First-principles data

* BaAc2BeS5 [I4/mcm]: r2SCAN with spin–orbit coupling valence-band spin splitting 0.00 meV, linear spin-splitting coefficient for holes 0.00 eV Å, SOC-induced conduction-band spin splitting 0.00 meV, coefficient α of the linear-in-k spin splitting in the conduction band 0.00 eV Å